Simulation summary

## WTaS4 [P2/m]
PBE+D3(BJ) results
calculated density: 7.615 g/cm3
average nearest-neighbor distance ⟨dNN⟩: 2.434 Å
lattice parameter a: 5.617 Å
b-axis lattice constant: 3.252 Å
unit cell dimension c: 11.91 Å
angle between the a and c axes of the conventional cell: 98.89 degrees